Calculated properties

## interfacial Mn at coincident Cu(111)/Ti(0001), substituting on the most compressed Cu site, one solute atom per 0.66 nm², matched at 4:3 surface cells, rotated by 30°, Ti strained by -0.6% and -0.6%
DFT (r2SCAN) results
remark: not checked against measurements; an idealized interface, with no sites tried inside the Ti
ΔE_seg (bulk Cu substitutional reference, negative = exothermic segregation): 0.02 eV

## SiI₃OC(CH₃)(CHC(CH₃)(O)) on the Si-terminated CoSi₂(111) surface
rev-vdW-DF2 results
remark: a lower, chelated state may have been missed
ΔE_ZPE upon adsorption: -0.01 eV
net adsorbate charge (Bader partitioning of the electron density): -1.37 e
work function change upon adsorption at one adsorbate per 1.49 nm²: -0.41 eV
highest harmonic wavenumber of the adsorbate: 3026 cm^-1

## IrH(CO)/Ir(111) adsorption system
rev-vdW-DF2 results
remark: this method missed its lab check
ΔE_form (ref. Ir(s), CH₄(g), H₂O(g), H₂(g)): 1.65 eV

## near-interfacial V_O in an amorphous HfO₂/InGaZn₄O₇ bilayer, both layers amorphous, 0.2 Å into the amorphous HfO2 from interface 1, total charge +1, reaction: H in the O vacancy → the vacancy + H on a nearby anion
DFT (r2SCAN) results
remark: one path at one site in one model; the products have a lower arrangement; a lower spin state wasn't relaxed; only H's modes are counted; not checked against measurements
vibrational zero-point term in the forward activation barrier for ¹H: -0.071 eV
zero-point energy of the transition state minus that of the reactant state, with deuterium: -0.051 eV
ZPVE correction to the reverse reaction barrier with H: -0.199 eV
ZPE correction to the reverse activation energy (D): -0.140 eV
ZPE correction to the reaction energy (H): 0.127 eV
zero-point vibrational energy (ZPVE) correction to the energy of reaction, deuterium case: 0.090 eV

## InGaZnO₄ (amorphous, low density, 4.75 g/cm³), O atom (bonded to 2 In and 2 Zn; 2.64 Å from the defect) at an O vacancy holding two H (charge 0; as two H on metals; the missing O was bonded to 1 In and 3 Zn; nearest metals Zn at 1.9 Å, In at 2.0 Å, Zn at 2.1 Å, Zn at 2.9 Å and Zn at 3.1 Å)
DFT (r2SCAN) results
remark: such values missed their lab check; a learned potential made the glass; the sign means little, as η is near 1
¹⁷O quadrupole coupling C_Q (eQV_zz/h): 2.32 MHz
EFG tensor asymmetry: 0.95

## wurtzite GaN doped with 66.7% Sc on the cation sites, fully relaxed, single Sc₃₂Ga₁₆N₄₈ SQS, single domain
hybrid DFT (HSE06) results
remark: not checked against measurements
piezoelectric tensor element e33: 5.07 C/m²
piezoelectric tensor element e31: -0.83 C/m²
piezoelectric tensor element e15: -0.03 C/m²
effective piezoelectric stress coefficient e31,f of a clamped film: -4.99 C/m²

## 4-layer stack of BN in Ab Bc Ca Ab stacking, sites labeled bottom to top, uppercase for anions and lowercase for cations
r²SCAN+rVV10 results
remark: not checked against measurements
ΔV (electrostatic potential averaged over atomic sites, layer 2 − layer 1, counted from the bottom): 142.5 mV
upward e⁻ transfer (layer 1 → layer 2): -3.26 ×10¹² cm⁻²
ΔV (electrostatic potential averaged over atomic sites, layer 3 − layer 2, counted from the bottom): 123.3 mV
upward e⁻ transfer (layer 2 → layer 3): -3.18 ×10¹² cm⁻²
ΔV (electrostatic potential averaged over atomic sites, layer 4 − layer 3, counted from the bottom): 94.0 mV
upward e⁻ transfer (layer 3 → layer 4): -2.93 ×10¹² cm⁻²

## non-crystalline In–Ga–Zn oxide with [In]:[Ga]:[Zn] = 1:2:1, In atom (bonded to 5 O; 3.48 Å from the defect) at an O vacancy (charge 0; the missing O was bonded to 1 In, 2 Ga and 1 Zn; nearest metals Ga at 1.6 Å, In at 1.6 Å, Zn at 1.9 Å, Ga at 3.2 Å and Ga at 3.2 Å)
HSE06 on r²SCAN geometries results
remark: such values missed their lab check, which had only other elements; a learned potential made the glass; includes a lasting rearrangement of the glass; the sign means little, as η is near 1
¹¹⁵In nuclear quadrupole coupling constant (C_Q): 259 MHz